HCOOH adsorbed on Rh(111) precovered with 1.9 (Cp) per nm², 1.57 nm² cell | optB88-vdW//rev-vdW-DF2 (remark: the same calculation in rev-vdW-DF2 missed its lab check on clean surfaces; an adsorbed state may be short-lived) | adsorption energy, with more negative values meaning stronger binding -0.72 eV
C2H2 on an otherwise clean W(110) surface, coverage 0.88 per nm², intact | rev-vdW-DF2 (remark: the same calculation in r2SCAN+rVV10 missed its lab check) | Ead (negative values indicate attraction to the surface) -4.53 eV
atomic S adsorbed on hydroxylated monoclinic ZrO2(-111), with 4.5 bridging OH per nm², coverage 0.75 per nm² | ωB97M-V//r²SCAN+rVV10 (remark: not checked against measurements) | Ead (negative values indicate attraction to the surface) -2.33 eV
RuCp2 adsorbed on amorphous InGaZnO4 with 6.9 OH per nm², coverage 0.86 per nm², intact | HSE06-D3//r²SCAN+rVV10 (remark: not checked against measurements; one small patch, and a learned potential made the glass; the surface is metastable, as it has a lower form) | Ead (negative values indicate attraction to the surface) -1.07 eV
MeSH adsorbed on bare CoSi2(111), ending in a Si-Co-Si trilayer, coverage 0.91 per nm², intact | RPBE (remark: not checked against measurements) | Ead (negative values indicate attraction to the surface) -0.32 eV
GaMe3 adsorbed on Si(111), with one Cl on each top Si atom, coverage 0.87 per nm², intact | ωB97M-V//r²SCAN+rVV10 (remark: not checked against measurements) | Ead (negative values indicate attraction to the surface) -0.42 eV
adsorbed C2H6 on β-Ga2O3(010) after fluorination to 2.9 terminal plus 8.7 bridging F per nm², coverage 0.73 per nm², intact | rev-vdW-DF2//r²SCAN+rVV10 (remark: not checked against measurements; the surface is metastable, as it has a lower form) | Ead (negative values indicate attraction to the surface) -0.31 eV
BuPO3H2 adsorbed on TiN(111), with a full layer of O in the places of the next N, coverage 0.68 per nm², intact | vdW-DF2 (remark: not checked against measurements; an idealized termination; at best metastable, as a reacted form is lower in r2SCAN+rVV10; a bond of the surface opens) | Ead (negative values indicate attraction to the surface) -2.36 eV
Si(OEt)4 adsorbed on bare NiAl(110), coverage 1.08 per nm², intact | r²SCAN+rVV10 (remark: this method missed its lab check; partly dissociated, with a bond stretched by over 18%) | Ead (negative values indicate attraction to the surface) -1.57 eV
AlCl3 adsorption on fluorinated bixbyite Y2O3(111), bridging F coverage 3.1 nm⁻², coverage 0.52 per nm², intact | RPBE-D3//r²SCAN+rVV10 (remark: not checked against measurements; counts from the monomer, though the vapour can be largely dimers) | Ead (negative values indicate attraction to the surface) -2.97 eV
C2H4* on C-precovered Ir(111), 3.9 C nm⁻², 1.03 nm² cell | rev-vdW-DF2 (remark: this method missed its lab check on clean surfaces; the search may have missed a lower arrangement of the layer) | adsorption energy, with more negative values meaning stronger binding -1.14 eV | change in adsorption energy relative to the clean surface (positive = weaker binding) 0.24 eV
CH3 on CH2CHCH2/Mo(110) at a precoverage of 2.7 CH2CHCH2/nm², 1.12 nm² cell | r²SCAN+rVV10//rev-vdW-DF2 (remark: the same calculation in rev-vdW-DF2 missed its lab check on clean surfaces) | adsorption energy, with more negative values meaning stronger binding -2.39 eV | change in adsorption energy relative to the clean surface (positive = weaker binding) 0.26 eV
SiCl4 on Ge(110) terminated by one H atom per surface Ge atom, coverage 0.74 per nm², intact | r²SCAN+rVV10 (remark: not checked against measurements) | Ead (negative values indicate attraction to the surface) -0.30 eV
RuF3 on the Ru/Si-terminated CsCl-type RuSi(110) surface | optB88-vdW//rev-vdW-DF2 (remark: the same calculation in rev-vdW-DF2 missed its lab check) | adsorption energy, with more negative values meaning stronger binding -3.96 eV | energy of formation from Ru(s), HF(g) and H2(g) 0.14 eV
tBuCOOH adsorbed on amorphous SiO2 with 4.1 F per nm², coverage 0.69 per nm², intact | rev-vdW-DF2//r²SCAN+rVV10 (remark: not checked against measurements; one small patch, and a learned potential made the glass; the surface is metastable, as it has a lower form) | Ead (negative values indicate attraction to the surface) -0.54 eV
SiH2Cl2 adsorbed on NiSi(111) exposing both Ni and Si atoms | rev-vdW-DF2 (remark: this method missed its lab check) | adsorption energy, with more negative values meaning stronger binding -0.40 eV | reaction energy to form it from the gases HCl, SiH4 and H2 -1.99 eV